β-phase Si₃N₄ (0001) surface functionalized with chlorine at 6.0 atoms/nm² and NH at 6.0 groups/nm², etch step (*N)2SiCl2 + HF(g) → (*N)SiCl2F + *NH (HF breaking the Si-N back bond; once the site has reacted with 1 HCl; the site also has a dative bond to *NH2), cell area 1.50 nm²
functional: transition-state theory on RPBE//r2SCAN+rVV10
remark: r2SCAN+rVV10 missed its lab check on barriers; a barrierless path may exist; includes the relief of any strain from the step before
log10 of the forward rate per vacant site (s⁻¹) from the gas at a reactant partial pressure of 1 Torr and 25 °C: -16.6
log10 of the forward rate per vacant site (s⁻¹) from the gas at a reactant partial pressure of 1 Torr and 250 °C: -8.6
log10 of the forward rate per vacant site (s⁻¹) from the gas at a reactant partial pressure of 1 Torr and 600 °C: -4.3

gas-phase dissociative electron attachment e⁻ + AsH(NEtMe)2 → As(NEtMe)2⁻ + H
functional: ωB97M-V//ωB97X-D3(BJ)
remark: not checked against measurements
thermochemical threshold at 0 K: 1.98 eV

gas-phase reaction MoOCl4 + Si(CH3)(OSiH3)3 → Mo(OSi(OSiH3)3)(CH3)Cl4, second reactant: a molecular model of a methyl; surface modeled: a low-k organosilicate
functional: ωB97X-D3(BJ)
net charge on the Mo atom in reactant 1 by Hirshfeld partitioning: 0.82 e
reacting Si-C bond distance in reactant 2: 1.84 Å
BO_Mayer(Si–C) of the reacting bond in reactant 2: 1.22
Hirshfeld charge q(Si) at the reaction centre of the second reactant: 0.57 e

Ge–Si bond cleavage in GeH₂(SiH₃)-SiH₃ (a cluster model of SiGe) by HF together with H₃O⁺ in aqueous solution, 3 additional explicit solvent waters, etchant standard state 1 mol/L, etchant pieces together from the start, dissociative
functional: ωB97M-V/SMD//B3LYP-D4
remark: this method missed its lab check
electronic energy of the reactant complex relative to the isolated reactants: -20.6 kJ/mol
electronic energy of the first transition state relative to the separated reactants (Ge-Si breaks and 2 H transfers): 139.4 kJ/mol
electronic energy of the intermediate relative to the separated reactants (with the bond broken and nothing in its place): 83.5 kJ/mol
product complex (PC) electronic energy relative to infinitely separated reactants: -35.7 kJ/mol

cubic rocksalt (B1) AlN with gallium and yttrium substituting 12.5% and 12.5% of the cations, respectively, cell and ions relaxed to zero stress, single Al₃₆Ga₆Y₆N₄₈ SQS cell
functional: DFT (PBEsol)
remark: the same calculation in HSE06 missed its lab check
calculated band gap Eg (counting any defect levels): 2.61 eV

N diffusion in the Ir bulk
functional: RPBE+D4
remark: the same calculation in r2SCAN missed its lab check
migration barrier of interstitial N: 2.11 eV

vacant In site close to the coherent, pseudomorphic In₀.₅Ga₀.₅As/InP(001) interface, distance from interface 1 into In₀.₅Ga₀.₅As = 2.2 Å, 4 bonds to As
functional: HISS
remark: one site in one model; one charge is only metastable; the defect moves or rebonds away from this site; not converged with the cell's size; the same calculation in HSE06 missed its lab check
+1/0 trap level above the In₀.₅Ga₀.₅As valence band edge: 0.94 eV

OsAl [Pm-3m, #221], silver on the osmium site (Ag(Os))
functional: r2SCAN meta-GGA
remark: not checked against measurements
heat of solution of silver (references: bulk Ag and bulk Os): 0.54 eV

amorphous In-Ga-Zn oxide (In:Ga:Zn = 3:1:1), O atom (bonded to 1 In, 1 Ga and 1 Zn; 3.45 Å from the defect) at interstitial H (charge -1; as H on metal; nearest metals Zn at 1.6 Å, In at 2.0 Å, In at 2.7 Å, Ga at 3.1 Å and In at 3.4 Å)
functional: LAK on r2SCAN geometries
remark: such values missed their lab check; a learned potential made the glass; usually not the lowest form at this charge
¹⁷O quadrupole coupling constant (C_Q): 4.91 MHz

clean rutile TiO₂(110) surface, surface Ti atom (bonded to H and 5 O; 1.0 Å below the adsorbate-free surface's top heavy atom) beside the adsorbed product of the step H2 → H* + H* (H2 dissociates at a bond to H), surface concentration Γ = 0.87 nm⁻²
functional: r2SCAN on r2SCAN+rVV10 geometries
remark: the product may have lower forms; less sure, as electrons probably drifted into a level that the hole pulls down
Q_Bader of Ti (final state, incl. core-hole charge): 1.97 e

reaction Al(CH3)3* → Al(CH3)2* + CH3* on Al-terminated γ-TiAl(110) precovered with 17.5 F per nm², supercell area of 1.37 nm²
functional: harmonic transition-state theory on optB88-vdW//rev-vdW-DF2
remark: the same calculation in rev-vdW-DF2 missed its lab check on clean surfaces' barriers; the layer has a lower arrangement that the search missed; the barrier may be too high, as the path starts above the reactants' lowest state; the surface itself rearranges; the search may have missed a lower arrangement of the layer; may include a further rebuilding of the surface; any barrier to entering the layer is left out
common logarithm of the reaction probability per surface collision from the gas phase at 300 °C, layer blocking not included: -2.7

fluorinated (-111) facet of m-HfO₂ (θ_F = 18.3 nm⁻²), C atom (bonded to 3 H and C; one of 2 alike) of intact adsorbed acetylacetone (enol), surface concentration Γ = 0.76 nm⁻²
functional: HSE06 ΔSCF on r2SCAN+rVV10 geometries
remark: not checked against measurements; the surface is metastable, as it has a lower form; a bond of the surface opens
C 1s BE shift relative to the free Hacac molecule (C bonded to 3 H and C), 2-atom average: 1.34 eV